DFT results

YSc2In2N5 (Immm), (010) surface, 7.0 Å film
functional: GGA-PBEsol
electron affinity: 3.22 eV

wurtzite BP (P63mc), (10-10) surface, 5.5 Å film
functional: GGA-PBE
electron affinity: 4.52 eV